Calculated properties

According to rev-vdW-DF2, the decomposition of SiH3SiH2SiH2* to SiH3SiH2* + SiH2* on the Si-terminated (10-11) facet of hexagonal-phase MoSi2 (remark: the saddle has no imaginary mode on a rigid slab; a lower path, on which other bonds change too, may exist; the barrier may be far too high, as the path may not begin at the reactant's lowest pose) has a Si-Si distance in the transition state (breaking bond) of 2.51 Å, a net Bader charge on the adsorbate in the transition state of -0.10 e and a zero-point correction to the forward barrier of 0.05 eV.
According to transition-state theory on rev-vdW-DF2//r2SCAN+rVV10, (ethylcyclopentadienyl)(pyrrolyl)ruthenium adsorbed on a-Si3N4 with an areal density of 4.3 per nm² for NH2 and 4.3 per nm² for NH (10 Pa gas pressure, 1.16 nm² cell) (remark: not checked against measurements; one patch of a glass that a learned potential made; the slab has a lower form) has a log10 of the equilibrium fractional coverage by the intact molecule, ignoring reactions (250 °C) of -6.6.
According to BEEF-vdW on rescaled rev-vdW-DF2 geometries, inward diffusion of F at the Ru(0001) surface (1.7 F atoms/nm², from its most stable site on the surface to that 2.15 to 4.3 Å deep) (remark: not checked against measurements) has an overall barrier (without zero-point energy) of 7.57 eV.
According to rev-vdW-DF2//r2SCAN+rVV10, the reaction AlBr* + F* + SiBr4(g) → AlBr2* + SiFBr3(g) at a top Al atom (originally bonded to 2 O and 2 F) on amorphous Al2O3 with 7.2 F per nm² (1.11 nm² cell) (remark: not checked against measurements; a state may be metastable; one patch of a glass that a learned potential made; the surface is metastable, as it has a lower form) has a reaction energy of the ligand's uptake of -0.14 eV.